Calculations on the gas-phase dissociative ionization e⁻ + PH2(OtBu) → PH2⁺ + OtBu + 2 e⁻ with PBE0-D3(BJ)//ωB97X-D3(BJ) (remark: not checked against measurements) yield a 0 K thermochemical threshold energy of 13.18 eV. Calculations on the reaction Ni(C2H4)(CO)(g) + e⁻ → Ni(C2H4)⁺(g) + CO(g) + 2e⁻ with PBE0-D3(BJ)//ωB97X-D3(BJ) (remark: not checked against measurements) yield a 0 K thermochemical threshold energy of 8.58 eV. Calculations on the gas-phase electron-impact dissociative ionization e + CFBr2 → CBr2⁺ + F + 2e with B2GP-PLYP-D3(BJ)//ωB97X-D3(BJ) (remark: not checked against measurements) yield a 0 K thermochemical threshold energy of 12.88 eV. Calculations on the electron-induced dipolar dissociation of gaseous ZrHF2 into F⁻ and ZrHF⁺ with B2GP-PLYP-D3(BJ)//ωB97X-D3(BJ) (remark: not checked against measurements) yield a 0 K thermochemical threshold energy of 10.64 eV. With CCSD(T)//ωB97X-D3(BJ), we obtain for the gas-phase dissociative ionization e⁻ + nHexNH2 → CH3CH2CH2CH2CH2⁺ (rearranged) + CH2NH2 + 2 e⁻ (parent molecule: hexylamine) a 0 K thermochemical threshold energy of 10.46 eV. Calculations on the gas-phase dissociative electron attachment e⁻ + GaEtCl2 → GaEtCl⁻ + Cl with B2GP-PLYP-D3(BJ)//ωB97X-D3(BJ) (remark: not checked against measurements) yield a 0 K thermochemical threshold energy of 2.53 eV. Calculations on the gas-phase dissociative ionization e⁻ + EtOH → CH2CH2OH + H⁺ + 2 e⁻ (parent molecule: ethanol) with CCSD(T)//ωB97X-D3(BJ) yield a 0 K thermochemical threshold energy of 17.92 eV. Calculations on the process FeF2(CO)2(g) + e⁻ → FeF(CO)2(g) + F⁺(g) + 2e⁻ with B2GP-PLYP-D3(BJ)//ωB97X-D3(BJ) (remark: not checked against measurements; a ground state's spin is unsure; spin-contaminated) yield a 0 K thermochemical threshold energy of 22.13 eV. With B2GP-PLYP-D3(BJ)//ωB97X-D3(BJ), we obtain for the gas-phase ion-pair formation e⁻ + HfF4(C2H4) → HfF3(C2H4)⁺ + F⁻ + e⁻ (remark: not checked against measurements) a 0 K thermochemical threshold energy of 9.86 eV. Calculations on the gas-phase ion-pair formation e⁻ + Sn(iPr) → Sn⁻ + iPr⁺ + e⁻ with PBE0-D3(BJ)//ωB97X-D3(BJ) (remark: not checked against measurements) yield a 0 K thermochemical threshold energy of 7.92 eV. With ωB97M-V//ωB97X-D3(BJ), we obtain for dissociative electron attachment to gas-phase SiH(SiH3)2 producing SiH3SiH⁻ and SiH3 (remark: not checked against measurements) a 0 K thermochemical threshold energy of 0.93 eV. With ωB97M-V//ωB97X-D3(BJ), we obtain for OH⁻ formation from Sn(OH)4 by gas-phase DEA with loss of neutral Sn(OH)3 (remark: not checked against measurements) a 0 K thermochemical threshold energy of 2.04 eV. Calculations on the gas-phase dissociative electron attachment e⁻ + ZrCl3(NHtBu) → ZrCl2(NHtBu) + Cl⁻ with PBE0-D3(BJ)//ωB97X-D3(BJ) (remark: not checked against measurements) yield a 0 K thermochemical threshold energy of 1.46 eV. With ωB97M-V//ωB97X-D3(BJ), we obtain for the gas-phase ion-pair formation e⁻ + PtCp(OH) → PtCp⁺ + OH⁻ + e⁻ (remark: not checked against measurements; a ground state's spin is unsure) a 0 K thermochemical threshold energy of 9.06 eV. With B2GP-PLYP-D3(BJ)//ωB97X-D3(BJ), we obtain for the reaction Mo(C2H4)(CO)4(g) + e⁻ → Mo(C2H4)(CO)3⁺(g) + CO(g) + 2e⁻ (remark: not checked against measurements) a 0 K thermochemical threshold energy of 9.43 eV. Calculations on the gas-phase ion-pair formation e⁻ + Si(tBu)F3 → Si(tBu)F2⁺ + F⁻ + e⁻ with ωB97M-V//ωB97X-D3(BJ) (remark: not checked against measurements) yield a 0 K thermochemical threshold energy of 10.87 eV. With B2GP-PLYP-D3(BJ)//ωB97X-D3(BJ), we obtain for the gas-phase dissociative ionization e⁻ + SeMe(CF3) → SeMe + CF3⁺ + 2 e⁻ (remark: not checked against measurements) a 0 K thermochemical threshold energy of 11.73 eV. With PBE0-D3(BJ)//ωB97X-D3(BJ), we obtain for the gas-phase ion-pair formation e⁻ + Si(NsBu2) → Si⁻ + NsBu2⁺ (rearranged) + e⁻ (remark: not checked against measurements) a 0 K thermochemical threshold energy of 6.84 eV. Calculations on dissociative electron attachment to gas-phase Co(CO)2(NO) producing Co(CO)2⁻ and NO with ωB97M-V//ωB97X-D3(BJ) (remark: not checked against measurements; spin-contaminated; a ground state's spin is unsure) yield a 0 K thermochemical threshold energy of 0.82 eV. With PBE0-D3(BJ)//ωB97X-D3(BJ), we obtain for the electron-induced dipolar dissociation of gaseous CrH2 into H⁻ and CrH⁺ (remark: not checked against measurements) a 0 K thermochemical threshold energy of 9.12 eV. Calculations on dissociative electron capture by gaseous ScF3 to give ScF2 + F⁻ with r2SCAN-D4//ωB97X-D3(BJ) (remark: not checked against measurements) yield a 0 K thermochemical threshold energy of 3.49 eV. Calculations on the gas-phase electron-impact dissociative ionization BH(AsH3) + e⁻ → AsH3⁺ + BH + 2e⁻ with PBE0-D3(BJ)//ωB97X-D3(BJ) (remark: not checked against measurements; a ground state's spin is unsure; a species has a lower, rearranged form; the neutral has a lower form) yield a 0 K thermochemical threshold energy of 10.53 eV. Calculations on the gas-phase reaction e + Pt(CO) → Pt⁺ + CO + 2e with ωB97M-V//ωB97X-D3(BJ) (remark: not checked against measurements; unsure, as CCSD(T) disagrees; includes a large, rough spin-orbit shift) yield a 0 K thermochemical threshold energy of 11.19 eV. With B2GP-PLYP-D3(BJ)//ωB97X-D3(BJ), we obtain for the gas-phase dissociative ionization e⁻ + GeHMeCl → GeHMe + Cl⁺ + 2 e⁻ (remark: not checked against measurements) a 0 K thermochemical threshold energy of 16.00 eV.